Computed values

- tetragonal CrFe2Ni9 (#123): SevenNet-l3i5 (machine-learned potential) compression modulus 197 GPa
- orthorhombic Mg2AlSbN4 (#31), +0.75% uniaxial strain along [001]: HSE calculated direct gap Eg,dir 3.119 eV, hole eff. mass (directional harmonic avg.) 1.290 m0, strain energy 0.434 meV/atom, stress along the uniaxial loading direction (positive for tension) 1.660 GPa
- orthorhombic AlNbO4 (aluminum orthoniobate) (#18), +1% biaxial strain in the (100) plane: GW (G0W0 from r²SCAN) calculated direct gap Eg,dir 4.168 eV
- tetragonal LaNi2N4 (#88): r²SCAN C33 344.1 GPa, C44 33.98 GPa, ν (Hill average) 0.419, speed of sound (longitudinal, polycrystalline) 5.163 km s⁻¹, transverse elastic wave velocity in the polycrystal 1.932 km s⁻¹, elastic-constant Debye temperature TD 288.6 K
- chalcopyrite CuGaSe2 (I-42d): HSE onset of the high-absorption region (α ≥ 10/μm) 2.754 eV, 589 nm reflectivity 23.47 %, refractive index at a wavelength of 589 nm 2.869, Im(ñ) at 589 nm 0.163, refractive index at a wavelength of 193 nm 2.460, Im(ñ) at 193 nm 1.741; vs lab value: refractive index 2.8 (chalcopyrite)
- hexagonal CoNiPd2 (#187): GGA-PBEsol DOS within ~0.2 eV of EF 1.391 states/eV per atom, spin polarization around the Fermi energy -77.56 %, max. atomic spin moment ms 1.962 μB
- orthorhombic HfTi3SiC2 (#63): r²SCAN lattice parameter along the a axis 3.181 Å, length of lattice vector b 10.45 Å, unit-cell parameter c 11.27 Å, volumetric mass density 6.634 g/cc, average nearest-neighbor distance ⟨dNN⟩ 2.208 Å
- triclinic MgSbF5 (#2), on the lattice of MgAuF5: PET-MAD-S 1.6 (machine-learned potential) modulus of rigidity (Hill average) 18.08 GPa, E_VRH 46.78 GPa, ν (Hill average) 0.294, speed of sound (longitudinal, polycrystalline) 3.844 km s⁻¹, transverse elastic wave velocity in the polycrystal 2.076 km s⁻¹, elastic-constant Debye temperature TD 288.8 K
- tetragonal MnFe6Co (#123): GGA-PBEsol average volume per atom 11 Å^3/atom
- elpasolite Cs2KInF6 (#225): GGA-PBEsol calculated direct gap Eg,dir 5.759 eV
- monoclinic Ge2SnSe2Te2 (#12): mBEEF DOS within ~0.2 eV of EF 0.344 states/eV per atom
- monoclinic PdAu2In6 (#12), C2/m order: r²SCAN volumetric mass density 9.534 g/cc, average nearest-neighbor distance ⟨dNN⟩ 2.782 Å, lattice parameter along the a axis 7.980 Å, length of lattice vector b 13.78 Å, unit-cell parameter c 7.996 Å, β (conventional cell) 109.6 deg
- rhombohedral V3Cr4 (#148): r²SCAN (remark: doubtful: a missing or small moment may come from starting with too little spin, or none) ΔHf 0.1 eV atom⁻¹
- Ti2TlN (R3m): GGA-PBEsol average volume per atom 14 Å^3/atom
- chalcostibite copper antimony disulphide (#62), -3.6% uniaxial strain along [010], other dimensions held: M06-2X calculated direct gap Eg,dir 4.468 eV; vs lab value: unstrained CuSbS2 (Pnma): smallest direct gap 1.6 eV (300 K, optical absorption)
- orthorhombic CrCl2 (chromium dichloride) (#36): LDA (remark: not the ground state) max. atomic spin moment ms 3.356 μB; vs lab value: CrCl2 (distorted rutile, Pnnm): ordered moment 3.86 μB (for Cr)
- cubic SrVO3 (Pm-3m), +4.5% shear strain between [110] and [001]: LDA (remark: doubtful: the k-mesh, or the interpolation on it, may be too coarse) spin polarization around the Fermi energy 10.17 %, max. atomic spin moment ms 0.276 μB
- cubic Pb2MgReO6 (#225): GGA-PBEsol ΔHf -1.7 eV atom⁻¹
- rhombohedral Ca2Au3Ga (#166), on the lattice of Ca2Pd3Ga: HSE calculated E_gap 0.0 eV
- hexagonal La5Zn3 (#193): OFR2 DOS within ~0.4 eV of EF 1.329 states/eV per atom
- cubic Kr (krypton) (#229): rVV10 energy relative to hcp 7.34 meV/atom
- orthorhombic SnGeO4 (#65), +2.4% biaxial strain in the (100) plane: HSE calculated direct gap Eg,dir 2.493 eV
- MgGeO2 (I4mm): rev-vdW-DF2 volumetric mass density 3.574 g/cc, average nearest-neighbor distance ⟨dNN⟩ 2.004 Å, lattice parameter along the a axis 3.715 Å, unit-cell parameter c 8.679 Å, average distance from the Ge site to its 4 nearest neighbors 2.049 Å
- orthorhombic Co2Ag3Ni3 (#38): GGA-PBEsol ΔHf 0.2 eV atom⁻¹
- tetragonal Ge5S4Se (#87): GGA-PBEsol C44 29.67 GPa, ν (Hill average) 0.214, speed of sound (longitudinal, polycrystalline) 5.305 km s⁻¹, transverse elastic wave velocity in the polycrystal 3.199 km s⁻¹, elastic-constant Debye temperature TD 391.0 K
- Na2MoF6 (P-31m), +1.5% biaxial strain in the (10-10) plane: LDA DOS within ~0.2 eV of EF 0.861 states/eV per atom, spin polarization around the Fermi energy 100 %, max. atomic spin moment ms 1.613 μB
- Co3Cu5 (P4/mmm): r²SCAN DOS within ~0.2 eV of EF 0.586 states/eV per atom, spin polarization around the Fermi energy -52.57 %, max. atomic spin moment ms 1.936 μB, orbital magnetic moment μL of the most magnetic species 0.059 μB
- trigonal RbAlSe2O8 (#164), at 16 GPa: HSE calculated E_gap 5.7 eV
- cubic CaMgPt4 (#216): r²SCAN (remark: doubtful: it includes the strain energy of another functional's geometry) ΔHf -0.8 eV atom⁻¹
- monoclinic AgAlSTe (#5), C2 order: GGA-PBEsol average volume per atom 25 Å^3/atom
- BaSrScSbO6 (R3), on the lattice of BaSrScBiO6: AK13 calculated direct gap Eg,dir 3.702 eV
- triclinic C22H19NOSe (#1), at 1 GPa: r²SCAN+D3(BJ) frequency of the lowest Γ-point optical mode (negative values denote imaginary frequencies) 45.82 cm^-1